{"compound": "fluorite calcium fluoride", "system": "lithium at an interstitial site", "method": "HSE", "remark": "the guest may have taken a host atom's site; this charge state isn't settled", "nearest-neighbour Li–F distance, charge state -1 [angstrom]": 1.69}